First-principles data

- Nd3IO7 (space group C2221), (011) surface: r2SCAN meta-GGA (remark: 4f levels left out) ionization energy 4.91 eV
- wurtz-stannite Li2CdSiS4, (010) surface plane: r2SCAN meta-GGA ionization energy 6.16 eV
- BaC2O2N4·3H2O (space group #62), (101) surface plane: r²SCAN+rVV10 ionization energy 7.10 eV
- Mg2ZnS3 (space group #9), (010) surface plane: r2SCAN meta-GGA ionization energy 6.69 eV